Simulation summary

DD-RSH-CAM predicts that the magnesium interstitial (Mg_i) in InAl7N8 in #8 (an ordered alloy) (remark: this charge state isn't settled) has a d_min(Mg–N), q = +2 of 1.97 Å and a d_min(Mg–N), q = 0 of 1.98 Å.

r²SCAN gives Mg on Ga's site in wurtzite GaN in P63mc a d_min(Mg–N), q = 0 of 1.98 Å, an off-center distance of the Mg dopant, charge state 0 of 0.10 Å, a d_min(Mg–N), q = -1 of 2.02 Å and an off-center distance of the Mg dopant, charge state -1 of 0.01 Å.

HSE06 predicts that a magnesium substitutional on indium (MgIn) in wurtzite InN in #186 has a d_min(Mg–N), q = 0 of 2.10 Å, an off-center distance of the Mg dopant, charge state 0 of 0.01 Å, a d_min(Mg–N), q = -1 of 2.11 Å and an off-center distance of the Mg dopant, charge state -1 of 0.01 Å.

r²SCAN predicts that the magnesium interstitial (Mg_i) in GaAl7N8 in #8 (an ordered alloy) (remark: this charge state isn't settled) has a d_min(Mg–N), q = +2 of 2.01 Å, a d_min(Mg–N), q = +1 of 2.02 Å, a d_min(Mg–N), q = 0 of 2.06 Å, a d_min(Mg–N), q = -1 of 1.98 Å and a d_min(Mg–N), q = -2 of 2.05 Å.

r²SCAN predicts that Mg on Al's site in ScAl7N8 in Cm (an ordered alloy, on the 2a site with 4 N neighbours at a mean 1.91 Å) has a d_min(Mg–N), q = 0 of 2.01 Å and an off-center distance of the Mg dopant, charge state 0 of 0.12 Å.